{"formula": "Pca21-phase Hf₀.₅Zr₀.₅O₂ doped with 6.25% Gd and 6.25% Sc (cation-site basis) and containing 3.12% compensating O vacancies (O-site basis)", "case": "stress-free, one quasi-random Hf14Zr14Gd2Sc2O62 cell, uniform polarization reversal with oxygen crossing the cation planes, through Pbcm", "xc": "r2SCAN+rVV10", "remark": "not checked against measurements; the polar phase is strongly distorted", "switching barrier [meV per formula unit]": 162.7, "energy of the reversed state relative to the start, with the dopants left in place [meV per formula unit]": 36.0, "spontaneous polarization (half the charge switched along c) [μC/cm²]": 72.9}
{"formula": "the gas-phase dissociative ionization e⁻ + ZnMe2(SMe2) → ZnMe(SMe2)⁺ + CH3 + 2 e⁻", "xc": "PBE0-D3(BJ)//ωB97X-D3(BJ)", "remark": "not checked against measurements", "thermochemical threshold energy at 0 K [eV]": 8.01}
{"formula": "bare Mo(110) surface", "case": "surface Mo atom (bonded to 10 Mo, and to C of the adsorbate; 0.1 Å above the adsorbate-free surface's top heavy atom; one of 2 alike) beside reacted CO2 (split into O (on Mo) and CO (on Mo)), coverage 0.89 per nm²", "xc": "r2SCAN+rVV10", "remark": "other products may be lower", "shortest bond length Mo-Mo [Å]": 2.67, "longest bond length Mo-Mo [Å]": 3.19, "bond length Mo-C (to the adsorbate) [Å]": 1.99}
{"formula": "hafnon (hafnium silicate)", "case": "V_O, net spin 0 μB at charge +2 and 1 μB at charge +1", "xc": "HISS", "remark": "one charge is never the lowest (negative U)", "mass-weighted displacement ΔQ between the charge states (+2/+1) [amu^½ Å]": 6.95, "largest displacement of an atom between the charge states (+2/+1) [Å]": 0.84}
{"formula": "isolated slab with 8 metal-atom layers built from bulk ferroelectric Pca21 Hf₀.₅Zr₀.₅O₂ in the (101) orientation", "case": "polar axis c, Hf and Zr in alternate planes, with 1 × (NH2⁻ added on the positive face and H⁺ added on the negative face) per 37 Å² cell", "xc": "r2SCAN+rVV10", "remark": "not checked against measurements", "mean bond length in cation layer 1 (counted from the polarization's positive face) [Å]": 2.083, "mean bond length in cation layer 2 (counted from the polarization's positive face) [Å]": 2.158, "mean bond length in cation layer 3 (counted from the polarization's positive face) [Å]": 2.147, "mean bond length in cation layer 4 (counted from the polarization's positive face) [Å]": 2.140, "mean bond length in cation layer 5 (counted from the polarization's positive face) [Å]": 2.140, "mean bond length in cation layer 6 (counted from the polarization's positive face) [Å]": 2.139}
{"formula": "wurtzite GaN", "sg": "P63mc", "case": "O on N's site, with the pure elements as reservoirs", "xc": "r2SCAN with HSE06 band edges", "remark": "not checked against measurements", "formation energy with Fermi level in mid gap [eV]": -2.49, "most stable charge with Fermi level in mid gap [e]": 1}
{"formula": "amorphous indium gallium zinc oxide with an atomic ratio of In:Ga:Zn = 2:2:1", "case": "In atom (bonded to 5 O; 3.14 Å from the defect) at interstitial H (charge -1; as H on metal; nearest metals In at 1.8 Å, In at 2.0 Å, Ga at 2.8 Å, In at 3.1 Å and Zn at 3.2 Å)", "xc": "r2SCAN", "remark": "not checked against measurements; a learned potential made the glass; usually not the lowest form at this charge; without the cell's charged background, about 0.2 eV higher per unit of positive charge; with the core hole its sign may differ", "initial-state In 1s binding-energy shift (relative to its element's mean in the defect-free film) [eV]": 0.18, "initial-state In 1s binding-energy shift (relative to the same atom without the defect) [eV]": 0.12}
{"formula": "Co interstitial impurity inside a free-standing octahedral (1T) PtSe₂ monolayer", "xc": "HSE06", "remark": "the same atoms are lower as another defect; a charge is only barely stable; such values missed their lab check", "transition level above valence band (+1/0) [eV]": 0.03, "transition level below conduction band (+1/0) [eV]": 1.95, "transition level relative to the vacuum level (+1/0) [eV]": -6.11}